{"compound": "In2BrCl", "space_group": "Pmc21", "method": "hybrid DFT (HSE06)", "assured DOS mass m_d* for holes from HSE06 [mₑ]": 0.80}